Computed values

At the r2SCAN+rVV10 level, GeAs₂Te₄ in Pnma, #62 (remark: without LO-TO splitting) shows a highest-frequency Γ mode without LO–TO splitting of 202 1/cm.
At the r2SCAN level, CaLa4Si3O13 in P63 (at 600 K) shows a 50% quantile of the κL-weighted phonon frequency distribution of 46 1/cm and a 90% quantile of the κL-weighted phonon frequency distribution of 245 1/cm.
At the r2SCAN level, SnCu₂BaS₄ in P3₁21, #152 shows a highest longitudinal-optic (LO) polar mode frequency of 365 1/cm.
At the r2SCAN+SOC level, holes in PbAuDy in F4̄3m, #216 (remark: The undoped crystal's own electrons and holes change the coefficient by 10 μV/K or more up to 10²⁰ per cm³ at 300 K, up to 10²⁰ at 600 K and up to 10²⁰ at 900 K, and the second set's often at heavier doping and lower temperature too. Those values, of which some even have their sign reversed, hang on the overlap, and on giving electrons and holes the same relaxation time. r2SCAN can close a real gap. In the DFT code and without spin-orbit coupling, HSE06 gives these bands no gap) shows an absolute Seebeck coefficient S(T = 300 K) at doping level N = 1e+18 cm⁻³ of -39 uV/K, an absolute Seebeck coefficient S(T = 300 K) at doping level N = 1e+19 cm⁻³ of -35 uV/K, an absolute Seebeck coefficient S(T = 300 K) at doping level N = 1e+20 cm⁻³ of 17 uV/K and an absolute Seebeck coefficient S(T = 300 K) at doping level N = 1e+21 cm⁻³ of 24 uV/K.
At the HSE06+SOC level, electrons in 3R-AlCuO₂ shows a peak τ-scaled power factor σS²/τ at 300 K of 13 ×10¹⁰ W/(m K² s), a peak τ-scaled power factor σS²/τ at 600 K of 40 ×10¹⁰ W/(m K² s) and a peak τ-scaled power factor σS²/τ at 900 K of 72 ×10¹⁰ W/(m K² s).
According to r2SCAN, BeGeP2 in I-42d has a hole Fröhlich coupling constant of 0.129, an Eb (hole polaron) of 6.4 meV, a polaron mass for holes of 0.38 m₀ and an average ħω_LO of 49 meV.
At the HSE06+SOC level, electrons in RhF₃ in R3̄c, #167 shows a peak τ-scaled power factor σS²/τ at 300 K of 33 ×10¹⁰ W/(m K² s), a peak τ-scaled power factor σS²/τ at 600 K of 62 ×10¹⁰ W/(m K² s) and a peak τ-scaled power factor σS²/τ at 900 K of 76 ×10¹⁰ W/(m K² s).
According to r2SCAN+SOC, electrons in AlLaGe in I4₁md, #109 (remark: The undoped crystal's own electrons and holes change the coefficient by 10 μV/K or more up to 10²⁰ per cm³ at 300 K, up to 10²¹ at 600 K and up to 10²¹ at 900 K, and the second set's often at heavier doping and lower temperature too. Those values, of which some even have their sign reversed, hang on the overlap, and on giving electrons and holes the same relaxation time. r2SCAN can close a real gap. HSE06 gives these bands no gap) has an absolute Seebeck coefficient S(T = 900 K) at doping level N = 1e+18 cm⁻³ of -2 uV/K, an absolute Seebeck coefficient S(T = 900 K) at doping level N = 1e+19 cm⁻³ of -3 uV/K, an absolute Seebeck coefficient S(T = 900 K) at doping level N = 1e+20 cm⁻³ of -13 uV/K and an absolute Seebeck coefficient S(T = 900 K) at doping level N = 1e+21 cm⁻³ of -74 uV/K.
According to r2SCAN, double perovskite BiNdSr₂O₆ (remark: 4f levels left out) has a computed minimum direct energy gap of 2.81 eV, a computed band gap with SOC of 2.56 eV and a computed smallest same-k valence-to-conduction gap with SOC of 2.83 eV.
According to r2SCAN+SOC, electrons in AuInGeS3 in Cmcm (remark: The undoped crystal's own electrons and holes change the coefficient by 10 μV/K or more up to 10¹⁸ per cm³ at 900 K, and the second set's often at heavier doping and lower temperature too. Those values hang on the gap, and on giving electrons and holes the same relaxation time. r2SCAN usually makes a gap too narrow. HSE06 gives these bands a gap of 1.23 eV) has an absolute Seebeck coefficient S(T = 900 K) at doping level N = 1e+18 cm⁻³ of -527 uV/K, an absolute Seebeck coefficient S(T = 900 K) at doping level N = 1e+19 cm⁻³ of -396 uV/K, an absolute Seebeck coefficient S(T = 900 K) at doping level N = 1e+20 cm⁻³ of -224 uV/K and an absolute Seebeck coefficient S(T = 900 K) at doping level N = 1e+21 cm⁻³ of -117 uV/K.
According to HSE06+SOC, ZrHf₂N₄ in Cmcm, #63 has a relaxation-time-normalized electrical conductivity of the undoped crystal at 600 K of 0.0059 ×10¹⁸ per Ω m s and a relaxation-time-normalized electrical conductivity of the undoped crystal at 900 K of 0.11 ×10¹⁸ per Ω m s.
At the r2SCAN level, TaPt2 in Cmcm (at 300 K) (remark: metallic, and in good metals electrons carry most of the heat; the lattice part leaves out scattering by electrons, so may be too high) shows a carrier thermal conductivity at 300 K according to the Wiedemann–Franz law of 32 W/m-K, a κL along a of 2.8 W/m-K, a b-direction phonon thermal conductivity kph of 2.7 W/m-K and a c-axis lattice thermal conductivity of 2.8 W/m-K.